Computed values

| formula | case | functional | remark | result |
|---|---|---|---|---|
| the reaction H2O* + I* → HI* + OH* on Mo(321) precovered with 6.3 I per nm² | 1.11 nm² cell | rev-vdW-DF2 | this method missed its lab check on clean surfaces' barriers | Ea relative to separately adsorbed reactants 1.45 eV; transition-state energy relative to that on the clean surface, both referenced to the gas phase 1.73 eV |
| reaction CH2C(O)CHC(O)O* + O* → CHC(O)CHC(O)O* + OH* on the Rh(100) surface | - | r2SCAN+rVV10//rev-vdW-DF2 | the same calculation in rev-vdW-DF2 missed its lab check | Ea relative to separately adsorbed reactants 1.46 eV |
| the reaction AlI3* + CuCl* → AlClI3* + Cu* on Al/Cu-terminated η2-CuAl(001) (axes b < c < a) | - | RPBE//rev-vdW-DF2 | the barrier may be too low, as DFT didn't follow the whole path; the top lies below the separated reactants or products | Ea relative to separately adsorbed reactants 0.43 eV |
| surface reaction in which Ir(cod)(Cp)* and O* give Ir(cyclo[CCH2CH2CHCHCH2CH2CH])(Cp)* and OH* on an Ir(100) slab | cod: 1,5-cyclooctadiene | rev-vdW-DF2 | this method missed its lab check; a lower path, on which other bonds change too, may exist; a much lower path may exist | Ea relative to separately adsorbed reactants 1.90 eV |